Simulation summary

When Ba2CuO2I (#59) (gap: HSE06, wavelength: 589, thickness: 500) is calculated with r2SCAN+rVV10, the theoretical Kane energy of the transition across the least direct gap is 0.02 eV. When Ca2(PO4)I (#57) (gap: G0W0, wavelength: 589, thickness: 500) is calculated with DFT-r2SCAN, the theoretical Kane energy of the transition across the least direct gap is 0.01 eV.